Simulation summary

1. thermal ALD of Ni on Ni(111) using NiCl$_2$ and CH$_3$CH$_2$OH, doses: 10 Pa for 2 s then 100 Pa for 10 s, with 5 s purges: a mean-field microkinetic model on optB88-vdW//rev-vdW-DF2 (worse than guessing on published processes) (remark: this model missed its lab check; growth may be false or begin too cold, as the functionals may put it too far downhill; unlimited, CVD-like growth from an endless supply of gas) net Ni gain per ALD cycle at a substrate temperature of 400 °C 1.2 atoms/nm²